Calculated properties

Within rev-vdW-DF2//r²SCAN+rVV10, adsorbed Mo(CO)6 on alpha-cristobalite SiO2(101), 4.9 single SiOH/nm² (coverage 0.61 per nm², intact) (remark: the same calculation in r2SCAN+rVV10 missed its lab check) is found to have an energy of adsorption, negative when adsorption is favorable of -0.43 eV.
Within HSE06 on r²SCAN geometries, 3C-SiC:Ga (F-43m, 1.56% of Si sites, [Ga] = 7.6×10²⁰ cm⁻³) (periodic array of neutral dopants, at the undoped r2SCAN lattice, no spin-orbit coupling) (remark: not checked against measurements; its carriers are neither clearly free nor bound) is found to have a shift of the conduction band minimum on doping, referenced to the host atomic cores of 0.054 eV, a spectral weight P<sub>Km</sub>(k) of the conduction band edge state of 99 % and a Ga contribution to the conduction band minimum of 1.0 %.
Within HSE, Fe on Hf's site in HfZrO4 (space group Pc) (polar orthorhombic phase, Hf and Zr in alternate (001) planes, charge 0, spin 3, about C1 symmetry, nucleus: Zr with 7 O at 2.02 to 2.29 Å, 3.69 Å from the atom with the most spin) (remark: hardly checked against measurements for such a metal; a lower, rearranged state exists; the isotropic part is numerically unsure by about 3 MHz; the isotropic part lacks core polarization) is found to have a smallest-magnitude principal value of the ⁹¹Zr hyperfine tensor of -1.08 MHz, an intermediate-magnitude principal value of the ⁹¹Zr hyperfine tensor of -1.37 MHz and a zirconium-91 principal hyperfine coupling (largest in magnitude) of -2.01 MHz.
an MFM capacitor at 0 V (ferroelectric: tetragonal P4mm PbTiO<sub>3</sub> (001), both electrodes: Ag (001)) (17 cation planes thick, ending in PbO, fcc Ag strained to fit the film, abrupt single-domain model, planes counted from the interface that the polarization points away from) was studied in r²SCAN+rVV10 (remark: not checked against measurements; the electrode is strained by up to 5.0%), where its avg. cation Bader charge, cation plane no. 1 equals 1.37 e, its avg. cation Bader charge, cation plane no. 2 equals 2.32 e, its avg. cation Bader charge, cation plane no. 3 equals 1.44 e, its avg. cation Bader charge, cation plane no. 4 equals 2.31 e, its avg. cation Bader charge, cation plane no. 5 equals 1.44 e and its avg. cation Bader charge, cation plane no. 6 equals 2.31 e.
rutile TiO2 ((101) film strained 50% of the way to the lattice of IrO2, space group P21/c) was studied in GGA-PBEsol (remark: not checked against measurements), where its lowest zone-center optical phonon frequency of the 24-atom cell without LO-TO splitting equals 17 cm^-1 and its maximum zone-center optical frequency ω<sub>max</sub> for the 24-atom cell excluding LO-TO splitting equals 802 cm^-1.
Mn2 cluster adsorbed on monolayer MoS<sub>2</sub> (lowest form found, unreacted with the surface) was studied in HSE06+D3(BJ)//r²SCAN+rVV10 (remark: the same calculation in r2SCAN+rVV10 missed its lab check; rests on an intact structure that is metastable against reacting with the surface), where its cluster binding energy per atom vs. separated adatoms on the surface (positive = bound) equals 0.16 eV, its reaction energy for cluster(N) → cluster(N−1) + isolated adatom, all adsorbed equals 0.32 eV and its energy released per atom on forming the adsorbed cluster from free gas-phase atoms (positive if exothermic) equals 1.09 eV.
Within HSE06-D3(BJ)//r²SCAN+rVV10, the reaction Si-H* + PH3 → Si-PH2* + H2 on H-terminated Si(110) (one H per top-layer Si atom) (1.25 nm² cell) (remark: not checked against measurements) is found to have a reaction energy with the products still adsorbed, referenced to the separated reactants of -0.31 eV, an energy of the separated products relative to the separated reactants of -0.26 eV and a desorption energy of the gaseous by-product of 0.05 eV.
the reaction Ni(iPr-amd)* → Ni* + iPr-amd* on Ni-terminated δ-Ni2Si(100) (axes b < a < c) (iPr-amd: N,N'-diisopropylacetamidinate) was studied in harmonic transition-state theory on r²SCAN+rVV10//rev-vdW-DF2 (remark: the same calculation in rev-vdW-DF2 missed its lab check on barriers), where its log10(k<sub>1</sub>/s⁻¹), forward step, T = 200 °C equals 6.7, its log10(k<sub>1</sub>/s⁻¹), forward step, T = 300 °C equals 7.8, its log10(k<sub>1</sub>/s⁻¹), forward step, T = 400 °C equals 8.6 and its log10 of the reverse rate coefficient in s⁻¹ per surface site at 300 °C, for unit coverages of the reacting species equals 9.3.
Within r²SCAN on r²SCAN+rVV10 geometries, Al_Zr–V_O complex at the 180° (010) domain wall in orthorhombic Pca2_1 ZrO<sub>2</sub> (with the tetragonal pattern reversed and the polar layers in register, which is locally Pbca, charge +1, defect at (0, 0, 0) and (0.25, -0.25, 0.25) of the non-polar parent's cell, 3-fold O site, one defect per 54 Å² of wall, wall moving with oxygen crossing the cation plane) (remark: not checked against measurements; a lower path may be missing; uncorrected for its images' field, which can attract the wall) is found to have an energy barrier for the domain wall to step through the defect in the easier direction of 0.816 eV, a domain-wall step barrier through the defect, harder direction of 0.915 eV, a maximum cumulative energy rise as the domain wall passes the defect, easier direction of 0.941 eV and a highest overall energy barrier for domain-wall motion past the defect in the harder direction of 0.941 eV.
Within ωB97X-D3(BJ), the transition structure for gas-phase silyl-group transfer between TiCl<sub>4</sub> and SiH<sub>2</sub>Cl<sub>2</sub> to form Ti(SiHCl<sub>2</sub>)Cl<sub>3</sub> and HCl (singlet path) is found to have a magnitude of the imaginary vibrational frequency of 478 cm^-1, a r_Ti–H (extra reactant–reactant bond) of 2.01 Å, a Mayer bond order of the additional Ti–H bond between the two reactants of 0.15, a r_Cl–Si (extra reactant–reactant bond) of 2.87 Å, a Mayer bond order of the additional Cl–Si bond between the two reactants of 0.13 and a net Hirshfeld charge on the first reactant moiety of -0.03 e.
HfCl4 adsorbed on a full inhibitor layer of bis(dimethylamino)dimethylsilane (bound by SiMe2(NMe2)2 → SiC6H17N2* + ½ H2; 1.2 per nm²) on pristine Pt(111) (1.67 nm² cell) was studied in transition-state theory on rev-vdW-DF2//r²SCAN+rVV10 (remark: not checked against measurements; with estimated vibrations), where its Arrhenius activation energy of molecular desorption at 250 °C equals 2.27 eV, its log10 of the rate constant for non-dissociative desorption in s⁻¹ at 150 °C equals -9.8, its log10 of the rate constant for non-dissociative desorption in s⁻¹ at 250 °C equals -4.7 and its log10 of the rate constant for non-dissociative desorption in s⁻¹ at 350 °C equals -1.2.
Within ωB97M-V//ωB97X-D3(BJ), the gas-phase dissociation RuO2I2⁺ (rearranged) → RuO2I⁺ + I (remark: not checked against measurements; includes a large, rough spin-orbit shift; a ground state's spin is unsure) is found to have an energy of dissociation at 0 K of 1.95 eV.